DFT-HSE06 gives a Hf atom (bonded to 8 O at 2.02 to 2.52 Å; 2.3 Å from the defect's centre; 1.1 Å into the monoclinic HfO2 from the interface) at an O vacancy (charge +2; 1.8 Å into the monoclinic HfO2 from the interface) in a stack of monoclinic HfO2(001) on amorphous SiO2 (remark: one small model of the interface; atoms move off their sites) a Hf IAO charge (ground state) of 1.67 e.